First-principles data

- Ru (space group P6_3/mmc), S-F pair (S on the Ru site, F displaced off-centre within a vacant Ru site), 96-site supercell, pair separation 4.09 Å, lattice-site separation 4.27 Å, no common host neighbors, F coordinated by 3 Ru: RPBE on rescaled r2SCAN geometries (remark: the same calculation in r2SCAN missed its lab check on indium's pairs in Cu and Ag; may include binding to the vacancy beside F; the interaction reaches far, so further shells and periodic images may matter) binding energy (positive for attraction) 0.066 eV